{"formula": "NbMoAs2", "sg": "P21/m", "xc": "PBE", "average distance from Nb to its 6 nearest neighbors [Å]": 2.675}
{"formula": "NbSSe", "sg": "Cm", "xc": "PBE+D3(BJ)", "average distance from Nb to its 6 nearest neighbors [Å]": 2.530}
{"formula": "Ta2Nb2AsP3", "sg": "No. 6", "case": "(2+2) SL", "xc": "PBE", "average distance from Nb to its 6 nearest neighbors [Å]": 2.565, "average distance from Ta to its 6 nearest neighbors [Å]": 2.565}
{"formula": "TaNbO4F2", "sg": "No. 51", "case": "(2+2) SL", "xc": "PBEsol", "average distance from Nb to its 6 nearest neighbors [Å]": 1.961}